## orthorhombic silver aluminum telluride (AgAlTe2) (Pmn2_1), ε_biax = +1.6% in the (100) plane, all other strains zero
DFT-r2SCAN results
mean NN distance: 2.636 Å
smallest first-neighbour distance of aluminum: 2.533 Å
longest Al–neighbour distance in the first coordination sphere: 2.760 Å

## orthorhombic BiLi2Rb4Sb (Amm2), uniaxially strained by +3% along [001], zero transverse strain
HSE12 results
remark: without LO-TO splitting
highest optical phonon frequency at Γ: 409 1/cm

## trigonal BaCo2F6 (P-31m)
DFT-PBEsol results
remark: without LO-TO splitting
highest optical phonon frequency at Γ: 445 1/cm

## orthorhombic ordered Sn0.5Ge0.2Si0.3 (Imm2), (100) in-plane biaxial strain of -0.8%
DFT-r2SCAN results
lowest optical-branch frequency at the BZ center (negative for an imaginary mode): 32.50 1/cm